Simulation summary

a-InGaZnO4 (low density, 5.53 g/cc), Zn atom (bonded to 4 O; 2.40 Å from the defect) at interstitial H (charge +1; as a hydroxyl; nearest metals Zn at 2.4 Å, In at 2.6 Å, In at 2.7 Å, Ga at 2.9 Å and In at 3.4 Å) / LAK on r2SCAN geometries (remark: such values missed their lab check; a learned potential made the glass; includes a lasting rearrangement of the glass) / quadrupole coupling C_Q of ⁶⁷Zn 28.6 MHz